According to DFT-r2SCAN, a Zn atom (bonded to 4 O; 1.85 Å from the defect) at an O vacancy (charge +2; the missing O was bonded to 1 In and 2 Zn; nearest metals Zn at 1.9 Å, Zn at 2.3 Å, In at 2.4 Å, Zn at 3.3 Å and In at 3.3 Å) in amorphous InGaZnO4 quenched at 270 K/ps (remark: such values missed their lab check; a learned potential made the glass) has a C_Q(⁶⁷Zn) of 34.0 MHz and an EFG asymmetry parameter η of 0.47.